DFT results

Task: estimate the DFT (PBE) result for tetragonal Sn₂Hf₄SiGeO₁₆ (P4̄m2, no. 115).
Answer: volume per atom 12.4 A^3/atom

Q: What does LAK give for the (1 0 0) surface of stishovite (SiO₂) (t_film = 6.3 Å) (remark: doubtful: it includes the strain energy of another functional's geometry)?
A: The surface energy γ is 1.28 J/m².
When SiO2 (phase not stated) is measured, the mean surface energy is 0.3 J/m².

Q: What does SevenNet-0 (machine-learned potential) give for Fe on the Ni site in tetragonal NiCo₃Si₈ (I4/mmm, no. 139) (substitution level 1/4)?
A: The substitution energy is -0.03 eV.

Q: What does DFT (PBEsol) give for the (0 1 0) surface of FeB-type HfSi (t_film = 5.6 Å)?
A: The mean distance to the closest neighbouring atom is 2.527 Å, the slab thickness between the outermost nuclei is 3.981 Å and the shortest interatomic contact is 2.417 Å.

Task: estimate the DFT (PBEsol) result for the (001) surface of RuNiSi2 (P21) (13.7 Å film).
Answer: work function φ 4.51 eV

Task: estimate the DFT (PBE) result for the (0 0 1) surface of Si-I (10.9 Å thick hydrogen-passivated film) (remark: doubtful: it includes the strain energy of another functional's geometry).
Answer: surface energy referenced to the bulk and molecular H₂ 0.416 J/m²

Task: estimate the r2SCAN meta-GGA result for the (0 0 1) surface of monoclinic Ni₃Pd₂ (C2/m, no. 12) (t_film = 10.9 Å).
Answer: net spin moment 0.62 μB/atom

Q: What does DFT (PBEsol) give for W on the Ti site in trigonal AlNbTiC (P3̄m1, no. 164) (substitution level 1/8) (remark: doubtful)?
A: The substitution energy is 0.69 eV.

Q: What does DFT (PBEsol) give for Al2AsPO8 (I-4)?
A: The effective mass of electrons is 0.69 m_e.

Task: estimate the revTPSS result for cubic InAl₃N₄ (P4̄3m, no. 215).
Answer: volume per atom 11.7 A^3/atom

Q: What does DFT (PBE) give for Pb on the In site (site 1 of 4) in monoclinic Al₃In₅P₇As (Cm, no. 8) (Pb doping level: 20%)?
A: The calculated maximum gap around the Fermi energy is 0.376 eV and the calculated energy gap between occupied and unoccupied states is 0.000 eV.

Q: What does PBEsol+D3 give for the (010) surface of LiInSe2 (Pna21) (4.3 Å film)?
A: The ionization energy is 6.28 eV.